At the r2SCAN+rVV10 level, orthorhombic InCs₂P in #38 shows a mean Bader charge (Cs) of 0.68 e, a mean Bader charge (In) of -0.01 e and a mean Bader charge (P) of -1.34 e.